Computed values

When tetragonal CsKO in P4/nmm is calculated with G0W0 with the Bethe-Salpeter equation (from r2SCAN), the calculated G0W0+BSE optical gap is 2.86 eV, the G0W0-BSE energy of the first direct exciton is 2.86 eV and the calculated exciton binding energy included in the optical gap is 0.55 eV.